Calculated properties

bond scission of adsorbed SiH3CH3 that gives CH3* and SiH3* on the Si-terminated (111) surface of NiSi2 by harmonic transition-state theory on optB88-vdW//rev-vdW-DF2 (remark: the same calculation in rev-vdW-DF2 missed its lab check on barriers) → lg(k_fwd/s⁻¹) at 200 °C -5.9, lg(k_fwd/s⁻¹) at 300 °C -2.8, lg(k_fwd/s⁻¹) at 400 °C -0.7, common logarithm of the rate constant of the back reaction in s⁻¹ per site, at 300 °C and unit coverages -9.4, base-10 logarithm of the reactive sticking coefficient at 300 °C -14.9
O vacancy binding two H atoms in amorphous In-Ga-O (In:Ga = 1:1), mean over sites by DD-PBE0 + transition-state theory with r2SCAN prefactors (remark: a learned potential made the glass; not checked against measurements; a larger cell would probably lower r2SCAN's barrier at some sites) → log₁₀(k/s⁻¹), 2 M–H → H2 via the lowest barrier, charge state 0, 100 °C -6.7, log₁₀(k/s⁻¹), 2 M–H → H2 via the lowest barrier, charge state 0, 250 °C -0.9, log₁₀(k/s⁻¹), 2 M–H → H2 via the lowest barrier, charge state 0, 400 °C 2.3
amorphous form of Ga2O3, O atom (bonded to 3 Ga at 1.83 to 1.93 Å), defect-free, quenched sample 3 by r2SCAN meta-GGA (remark: such values missed their lab check; a learned potential made the glass) → ¹⁷O quadrupole coupling constant (C_Q) 5.55 MHz, electric field gradient asymmetry parameter 0.07
wurtzite AlN containing 50 at.% scandium relative to total cations, (0001) film at 0% biaxial strain, one quasi-random Al24Sc24N48 cell by r2SCAN+rVV10 → mean in-plane Born effective charge of Al (plane normal to c) 2.70 e, Z*_33(Al), mean, with axis 3 along c 2.88 e, mean in-plane Born effective charge of Sc (plane normal to c) 3.04 e, Z*_33(Sc), mean, with axis 3 along c 3.32 e, mean in-plane Born effective charge of N (plane normal to c) -2.87 e, Z*_33(N), mean, with axis 3 along c -3.10 e